DFT results

* InAsS₃ [Cmc2₁], Liᵢ: r²SCAN+rVV10, against HSE06's band edges position of the defect's donor level below E_CBM 0.14 eV, defect acceptor level above the valence band edge 1.36 eV, deepest defect level measured from the nearest band edge 0.14 eV
* wurtzite GaN [P6₃mc], Fᵢ: r²SCAN, against HSE06's band edges position of the defect's donor level below E_CBM 2.62 eV, defect acceptor level above the valence band edge 0.57 eV, deepest defect level measured from the nearest band edge 0.57 eV